Simulation summary

With r2SCAN+D3(BJ), we obtain for Zr3S3Se2Te (Cm) (-1.5% biaxial strain in the (001) plane) a density of states within about 0.2 eV of the Fermi level of 0.086 states/eV per atom, an energy relative to the unstrained cell of 5.308 meV/atom and a mean in-plane stress, positive in tension of -2.102 GPa. Calculations on TiTaMoCo (Imm2) with LDA yield a density of states within about 0.2 eV of the Fermi level of 1.340 states/eV per atom, a mean Fermi velocity of 2.301 10⁵ m/s and a largest spin moment on one atom of 0.000 μB. With r²SCAN, we obtain for monoclinic niobium ditelluride (C2/m) (-1.5% biaxial strain in the (100) plane, other dimensions held) a density of states within about 0.2 eV of the Fermi level of 0.401 states/eV per atom. Calculations on cubic Ir6ZrHfB (F-43m) (+1.5% biaxial strain in the (001) plane) with r²SCAN yield a density of states within about 0.2 eV of the Fermi level of 0.379 states/eV per atom, an energy relative to the unstrained cell of 10.37 meV/atom and a mean in-plane stress, positive in tension of 7.312 GPa. With LDA, we obtain for rocksalt dipotassium disulfide a density of states within about 0.2 eV of the Fermi level of 3.546 states/eV per atom and a mean Fermi velocity of 1.144 10⁵ m/s. Calculations on ScHf4Fe5 (P4/mmm) (on the lattice of ScTa4Fe5) with vdW-DF yield a density of states within about 0.2 eV of the Fermi level of 0.290 states/eV per atom. Calculations on nickeline (nickel arsenide) with r²SCAN yield a density of states within about 0.2 eV of the Fermi level of 0.494 states/eV per atom and a mean Fermi velocity of 6.023 10⁵ m/s. Calculations on a sheet of GeSeTe (-0.5% biaxial strain in its plane) with PBEsol yield a density of states within about 0.2 eV of the Fermi level of 0.614 states/eV per atom, an energy relative to the unstrained cell of 0.778 meV/atom and a mean in-plane stress, positive in tension of -0.420 N/m. With PBEsol, we obtain for monoclinic SnAg2SbSe4 (P2/m) (-2.4% biaxial strain in the (001) plane) a density of states within about 0.2 eV of the Fermi level of 0.209 states/eV per atom, an energy relative to the unstrained cell of 7.048 meV/atom and a mean in-plane stress, positive in tension of -2.149 GPa. Calculations on orthorhombic Cu5Ti3 (Cmmm) (on the lattice of Ti3Co5) with PBEsol yield a density of states within about 0.2 eV of the Fermi level of 0.969 states/eV per atom. With r2SCAN+SOC, we obtain for monoclinic Sn2Zn2Sr (P21/m) a density of states within about 0.2 eV of the Fermi level of 0.180 states/eV per atom. Calculations on rhombohedral ZnAg2La4Mg (R-3m) (-0.5% uniaxial strain along [0001]) with HSE06 yield a density of states within about 0.2 eV of the Fermi level of 0.926 states/eV per atom, an energy relative to the unstrained cell of 0.151 meV/atom and a uniaxial stress, positive in tension of -0.347 GPa. With r²SCAN, we obtain for orthorhombic PtCu4Ag2 (Imm2) a density of states within about 0.2 eV of the Fermi level of 0.312 states/eV per atom. Calculations on orthorhombic PbCa2Ba (Cmcm) with PBEsol yield a density of states within about 0.2 eV of the Fermi level of 0.606 states/eV per atom, a shear modulus (Hill average) of 11.77 GPa, a Young's modulus (Hill average) of 29.94 GPa, a Poisson's ratio (Hill average) of 0.272, a longitudinal speed of sound in a polycrystal of 2.882 km/s and a transverse speed of sound in a polycrystal of 1.613 km/s. With N12, we obtain for tetragonal Zn2CuV (P4/mmm) (remark: not the ground state) a density of states within about 0.2 eV of the Fermi level of 0.919 states/eV per atom, a mean Fermi velocity of 2.636 10⁵ m/s, a spin polarisation near the Fermi level of -24.58 %, a shear modulus (Hill average) of 54.94 GPa, a Young's modulus (Hill average) of 141.9 GPa and an elastic constant C11 of 152.7 GPa. With HSE06, we obtain for InGa2Se4 (P-42m) (+2.4% biaxial strain in the (100) plane, other dimensions held) a density of states within about 0.2 eV of the Fermi level of 0.274 states/eV per atom.